Computed values

| Compound | Symmetry | Case | Functional | Remark | Result | measured |
|---|---|---|---|---|---|---|
| trigonal scandium indium gallium oxide Sc2InGaO6 | P-3m1 | ε_biax = -1% in the (0001) plane | DFT-LDA | - | strain-induced change in total energy 3.415 meV/atom; average in-plane stress (σxx + σyy)/2 (tensile > 0) -4.548 GPa | - |
| rhombohedral tin mercury selenide SnHgSe2 | R-3m | - | GGA-PBEsol | - | mean atomic volume 24.3 A^3/atom | - |
| rhombohedral AuAgO8Br2 | R3m | 1.5 GPa | PBE+D3(BJ) | - | mean atomic volume 22.2 A^3/atom | - |
| trigonal titanium niobium nitride Ti5NbN6 | P-3m1 | +1.5% [1-100] uniaxial strain | GGA-PBEsol | - | D(E) averaged from about 0.4 eV below to about 0.4 eV above EF 0.431 states/eV per atom; strain-induced change in total energy 2.763 meV/atom; uniaxial tensile stress (negative in compression) 6.159 GPa | - |
| CoNi2Si6 | P-3m1 | +1% biaxial strain in the (0001) plane | GFN1-xTB (tight binding) | - | strain-induced change in total energy 1.909 meV/atom; average in-plane stress (σxx + σyy)/2 (tensile > 0) 1.858 GPa | - |
| monoclinic InGaAsSb | Pm | shear strain of +4.5% between the [100] and [010] directions | GGA-PBE | - | calculated VBM–CBM gap 0.00 eV | - |
| monoclinic Rb2NaAgTi2O6 | C2 | - | GGA-PBEsol | - | mean atomic volume 15.0 A^3/atom | - |
| orthorhombic Ta-Ru-Ir-Co compound TaRuIrCo | Pmmm | +1.2% [010] uniaxial strain | GGA-PBE | - | D(E) averaged from about 0.2 eV below to about 0.2 eV above EF 0.868 states/eV per atom; Fermi-surface average of vF 3.801 10⁵ m/s; strain-induced change in total energy 1.804 meV/atom; uniaxial tensile stress (negative in compression) 3.346 GPa | - |
| hexagonal Al3P3N8 | P-6 | - | DFT-LDA | doubtful | hole conductivity effective mass (directional harmonic mean) 0.909 m_0 | - |
| ZrHfSi2 | P21/m | - | PET-MAD-S 1.6 (machine-learned potential) | - | formation energy per atom -0.92 eV per atom | - |
| GeBi3SbS7 | P3m1 | - | rVV10 | - | density ρ 5.675 g/cm^3; avg. NN distance rNN 2.780 Å; cell length a 4.032 Å; c-axis lattice parameter 21.74 Å; mean distance between the S site and its first-shell neighbors 2.859 Å | - |
| RbO | P63/mmc | - | r2SCAN meta-GGA | - | density ρ 4.076 g/cm^3; avg. NN distance rNN 2.218 Å; cell length a 4.585 Å; c-axis lattice parameter 9.083 Å; shortest interatomic distance involving Rb 2.756 Å | RbO (orthorhombic, Immm): density 3.8 g/cm³ (298 K) |
| Ba2InCoO5 | Imma | - | r2SCAN meta-GGA | - | largest atomic spin magnetic moment 2.790 Bohr magnetons | - |
| rutile titanium dioxide | - | ε_biax = +2.4% in the (001) plane | GW (G₀W₀@PBE) | - | calculated minimum vertical band gap 3.235 eV | unstrained TiO2 (rutile, P42/mnm): smallest direct gap 3.2 eV |
| w-boron nitride | - | +2% equibiaxial strain in (11-20), other strain components zero | GGA-PBEsol | - | wavenumber of the lowest-lying optical phonon at the Brillouin zone centre (negative if imaginary) 463.2 cm-1; mean electronic dielectric constant ε∞ 4.693 | unstrained BN (cubic, F-43m): electronic permittivity 4.5 (300 K) |
| trigonal BaCd2CSe | P3m1 | ε_biax = -1% in the (0001) plane | GGA-PBE | - | perpendicular strain ε⊥ along the (0001) normal 0.704 % | - |